Rb₂AgNiF₆ (Fm3̄m, no. 225) | DFT-r2SCAN | net magnetization 0.10 μB/atom
CoPd₂ (010) (Immm, no. 71), 9.2-Å-thick slab | AM05 | net magnetization 0.91 μB/atom
CaV₃O₈ (110) (C2/m, no. 12), 14.0-Å-thick slab | vdW-DF2 | net magnetization 0.08 μB/atom
Zr₄MnRh₃ (110) (P4/mmm, no. 123), 6.8-Å-thick slab | DFT-PBEsol | net magnetization 0.20 μB/atom
Co3Ga (I4/mmm) | r2SCAN+rVV10 | net magnetization 1.22 μB/atom
LaGd₃Cd₁₂ (P6̄m2, no. 187) | HISS | net magnetization 1.39 μB/atom
RuCoNiAl, (100) film, about 7 Å thick | vdW-DF-C09 | net magnetization 0.56 μB/atom
CoNiCuAl₃ (110) (P4mm, no. 99), 6.1-Å-thick slab | DFT (LDA) | net magnetization 0.05 μB/atom